## ordered Pd2Ge0.5Si0.5 (P-6m2)
r2SCAN+rVV10 results
average DOS within approximately ±0.2 eV of the Fermi level: 0.456 states/eV per atom

## MnPd3O4 (Pm-3n)
PBE+U results
computed gap between occupied and unoccupied bands at the sampled k-points (may overestimate the band gap, reported as 0 below 0.1 eV): 0.00 eV

## SnSi5C6 (P31m)
PBEsol results
hole effective mass (harmonic mean over directions): 0.693 m_0

## ordered Sn0.2Si0.8C (P3m1), -3.6% biaxial strain in the (0001) plane
r2SCAN results
V/N: 10.7 Å³ per atom

## lithium aluminum disulfide (P3m1), +1.5% biaxial strain in the (0001) plane
PET-OMat-S (machine-learned potential) results
strain energy: 3.067 meV atom⁻¹
mean in-plane stress σ∥ (positive = tensile): 1.685 GPa

## PbSiP2 (R3m)
rVV10 results
theoretical density: 4.618 g/cm3
avg. NN distance rNN: 2.373 angstrom
a-axis lattice constant: 3.805 angstrom
unit-cell parameter c: 25.58 angstrom
first-shell ⟨d⟩ at the P site: 2.345 angstrom

## rubidium tin bromide (Pm-3m), +0.5% biaxial strain in the (111) plane
PBE results
minimum optical phonon frequency ω_min at the Γ point (imaginary modes negative): -30.35 cm⁻¹

## Cu2CdSiSe4 (I-4), +2.4% biaxial strain in the (001) plane
RPBE results
computed Eg^dir: 0.760 eV

## Ga2AlPAs2 (Cm), +2% biaxial strain in the (001) plane
PBEsol results
a-axis lattice constant: 13.38 angstrom
lattice parameter b: 4.035 angstrom
unit-cell parameter c: 5.517 angstrom
theoretical density: 4.288 g/cm3
avg. NN distance rNN: 2.409 angstrom
minimum first-shell distance around Ga: 2.367 angstrom

## GeSi2O6 (C222), at 12 GPa
rigid-ion Morse (force field) results
V/N: 13.7 Å³ per atom

## ordered InTe0.5Se0.5 (R3m)
PBE+D3(BJ) results
remark: without LO-TO splitting
ω_max(Γ): 206 cm⁻¹

## wurtzite AlSb (P63mc)
PBE results
bulk modulus B: 50 GPa
experimental value: AlSb (F-43m): bulk modulus 58.17 GPa

## ZrSi3C2Ge2 (Cmm2)
r2SCAN results
V/N: 16.2 Å³ per atom

## MgZnHgTe3 (Imm2)
PBEsol results
V/N: 31.8 Å³ per atom

## ordered Sn0.125Si0.375Ge0.5 (Pmm2), +1% biaxial strain in the (001) plane
PET-OMat-S (machine-learned potential) results
strain energy: 1.626 meV atom⁻¹
mean in-plane stress σ∥ (positive = tensile): 1.089 GPa

## MnFePBr, sheet
LDA (VWN) results
average DOS within approximately ±0.2 eV of the Fermi level: 0.688 states/eV per atom
spin polarisation of the electronic states near the Fermi level: 47.68 %
largest atomic spin magnetic moment: 2.290 μB

## ordered Cd0.75Zn0.25S (P3m1), on the lattice of Cd3ZnSe4
rev-vdW-DF2 results
remark: without LO-TO splitting
ω_max(Γ): 270 cm⁻¹

## germanium monoselenide, ultrathin sheet, +4.8% uniaxial strain along a shortest lattice vector, other dimensions held
PET-OMAD-S (machine-learned potential) results
remark: without LO-TO splitting
ω_max(Γ): 239 cm⁻¹

## Pt3CoSiGe3 (Pm)
PBEsol results
heat of formation: -0.53 eV per atom

## PdAuSn8 (C222)
PBE results
distance from tin to the furthest atom in its first coordination sphere: 3.098 angstrom

## Al3Ga3As4Sb2 (Cm)
PBE results
hole effective mass (harmonic mean over directions): 0.106 m_0

## PbCdSeTe (R3m)
PET-OMat-S (machine-learned potential) results
heat of formation: -0.42 eV per atom

## ordered In0.75Al0.25P (R3m)
r2SCAN results
remark: doubtful: it includes the strain energy of another functional's geometry
heat of formation: -0.44 eV per atom

## Al2CoCu (P4/mmm)
LDA results
minimum optical phonon frequency ω_min at the Γ point (imaginary modes negative): 168.4 cm⁻¹